Simulation summary

crystal & symmetry & system & method & remark & energy of defect formation with the Fermi level at the gap centre [eV] & q minimizing the formation energy E$_f$(q) at E$_F$ = E$_g$/2 above the VBM [e] \\
\hline
ordered Mg$_{0.75}$Cd$_{0.25}$Te & #215 & $\mathrm{Au_{Cd}}$, ordered structure, atoms exchanged with the bulk elements & rev-vdW-DF2 with HSE06 band edges & not checked against measurements & 1.50 & -1 \\
ordered Mg$_{0.125}$Zn$_{0.875}$Se & #216 & $\mathrm{P_{i}}$, ordered structure, atoms exchanged with the bulk elements & r²SCAN with HSE06 band edges & a lower state may be missing; not checked against measurements & 3.23 & 1 \\